Task: estimate the PBE+D3(BJ) result for a substitutional P impurity at the S site (site 1 of 2) in SnSSe (P3m1) (1-in-8 replacement) (remark: doubtful).
Answer: net spin magnetization integrated over the cell 0.378 μB and highest spin moment of any atom 0.073 μB

Task: estimate the r2SCAN result for neutral H in an interstitial position in GaIn2As3 (P3m1) (24-atom supercell).
Answer: max. displacement of host atoms 0.461 Å

Q: What does PBEsol give for the (010) surface of MnFeP2 (Pmn21) (5.2 Å film)?
A: The surface energy γ is 2.87 J/m^2.

Q: What does r2SCAN give for a (1 0 0)-oriented Sn7S2Se5 surface (C2/m) (8.4 Å thick) (remark: doubtful: it includes the strain energy of another functional's geometry)?
A: The surface energy γ is 0.25 J/m^2.